- PrP5 (space group #11): r²SCAN shifted to the HSE06 gap principal index of refraction at λ = 589 nm with vibration direction 3° from c 3.46, index of refraction at 589 nm approximately perpendicular to the bc-plane 3.78, refractive index n along [010] at λ = 589 nm 3.79
- SnCuYTe2Se (space group #63): r²SCAN+rVV10 shifted to the HSE06 gap RI at 589 nm (along a) 5.43, refractive index n along [010] at λ = 589 nm 4.97, refractive index nc at 589 nm 5.26
- Ga2Te3 (space group Cc): r²SCAN+rVV10 shifted to the HSE06 gap index of refraction at 589 nm approximately perpendicular to the bc-plane 3.79, refractive index n along [010] at λ = 589 nm 3.82, principal index of refraction at λ = 589 nm with vibration direction 7° from c 4.24
- NbBiSr2O6 (space group #99): r²SCAN shifted to the HSE06 gap no(589 nm) 2.18, refractive index nc at 589 nm 2.24
- FrNa5As2 (space group Immm): r²SCAN shifted to the HSE06 gap + SOC RI at 589 nm (along a) 3.13, refractive index n along [010] at λ = 589 nm 2.61, refractive index nc at 589 nm 3.14
- Tl4AtCl3 (space group #65): r²SCAN+rVV10 shifted to the HSE06 gap RI at 589 nm (along a) 2.41, refractive index n along [010] at λ = 589 nm 2.39, refractive index nc at 589 nm 2.40
- PaKCsCl6 (space group #163): r²SCAN+rVV10 shifted to the HSE06 gap no(589 nm) 1.64, refractive index nc at 589 nm 1.62
- Ag2VO2(AsO4) (space group P-1): r²SCAN shifted to the HSE06 gap refractive index for 589 nm light polarised at an angle of 30° to the b-axis 2.14, 589 nm refractive index along an indicatrix axis inclined at 32° to a 2.22, refractive index (589 nm, nearly ⊥ ab plane) 2.36
- Ag2Sr3Br8 (space group #12): r²SCAN+rVV10 shifted to the HSE06 gap RI (589 nm, ⊥ bc plane) 1.83, refractive index nc at 589 nm 1.86, refractive index n along [010] at λ = 589 nm 1.87
- TiBr2Cl (space group Amm2): r²SCAN+U+rVV10 shifted to the HSE06 gap RI at 589 nm (along a) 2.28, refractive index n along [010] at λ = 589 nm 2.04, refractive index nc at 589 nm 2.09
- YNaCl4 (space group #13): r²SCAN+rVV10 shifted to the HSE06 gap 589 nm refractive index along an indicatrix axis inclined at 38° to a 1.71, refractive index n along [010] at λ = 589 nm 1.73, principal index of refraction at λ = 589 nm with vibration direction 39° from c 1.74
- HgCuH2F6 (space group #14): r²SCAN shifted to the HSE06 gap refractive index n along [010] at λ = 589 nm 1.47, RI at 589 nm (along a) 1.49, refractive index at 589 nm normal to the ab plane 1.62